[ωB97X-D3(BJ)] gas-phase silylation W((CH3)3CN)2(N(CH3)2)2 + SiH4 → W((CH3)3CN)2(N(CH3)2)(SiH3) + HN(CH3)2: change in entropy from reactants to products at 298 K and 1 bar = 30.4 J/(mol K), zero-point vibrational energy contribution to the heat of reaction = 12.5 kJ mol⁻¹
[PBE0-D3(BJ)] gas-phase reaction Cr(CO)5(NMe3) → Cr(CO)5 + NMe3 (remark: this method missed its lab check): ΔS(298 K, 1 bar) for the reaction = 162 J/(mol K)
[ωB97X-D3(BJ)] homogeneous gas reaction in which MoBr4 and Al(CH3)3 swap ligands to yield Mo(CH3)Br3 and Al(CH3)2Br: change in entropy from reactants to products at 298 K and 1 bar = 18.7 J/(mol K), zero-point vibrational energy contribution to the heat of reaction = 1.9 kJ mol⁻¹
[ωB97X-D3(BJ)] gas-phase reaction Hf(CH3O)3Cp + B(OH)(OSiH3)2 → Hf(OB(OSiH3)2)(CH3O)2Cp + CH3OH, second reactant: a molecular model of boron's hydroxyl; surface modeled: silica: change in entropy from reactants to products at 298 K and 1 bar = -29.5 J/(mol K)
[ωB97X-D3(BJ)] homogeneous gas reaction in which HfH2Cl2 and BH3 swap ligands to yield HfH3Cl and BH2Cl: change in entropy from reactants to products at 298 K and 1 bar = 9.5 J/(mol K), zero-point vibrational energy contribution to the heat of reaction = -2.0 kJ mol⁻¹
[ωB97X-D3(BJ)] gas-phase reaction SiH2Cl2 + HBr → SiH2BrCl + HCl: change in entropy from reactants to products at 298 K and 1 bar = 5.5 J/(mol K), zero-point vibrational energy contribution to the heat of reaction = 0.6 kJ mol⁻¹
[ωB97X-D3(BJ)] the gas-phase oxidative addition RhCl(CO) + SiHCl3 → RhH(SiCl3)Cl(CO): change in entropy from reactants to products at 298 K and 1 bar = -160.3 J/(mol K), zero-point vibrational energy contribution to the heat of reaction = 4.0 kJ mol⁻¹
[ωB97X-D3(BJ)] ReF5 + CH3F abstraction channel of the gas-phase ReF6 + CH3 reaction: change in entropy from reactants to products at 298 K and 1 bar = 16.8 J/(mol K), zero-point vibrational energy contribution to the heat of reaction = 20.5 kJ mol⁻¹
[ωB97X-D3(BJ)] the gas-phase ligand exchange WHCl4 + BH3 → WH2Cl3 + BH2Cl (remark: a structure keeps a stray imaginary mode): change in entropy from reactants to products at 298 K and 1 bar = 27.3 J/(mol K), zero-point vibrational energy contribution to the heat of reaction = 0.3 kJ mol⁻¹
[ωB97X-D3(BJ)] homogeneous gas reaction in which SiF2(CH3)2 and Al(CH3)3 swap ligands to yield SiF(CH3)3 and Al(CH3)2F: change in entropy from reactants to products at 298 K and 1 bar = 1.5 J/(mol K), zero-point vibrational energy contribution to the heat of reaction = 3.1 kJ mol⁻¹
[ωB97X-D3(BJ)] the gas-phase abstraction Hf(N(CH3)2)3Cp + H → Hf(CH3NCH2)(N(CH3)2)2Cp + H2: change in entropy from reactants to products at 298 K and 1 bar = 9.9 J/(mol K), zero-point vibrational energy contribution to the heat of reaction = -6.7 kJ mol⁻¹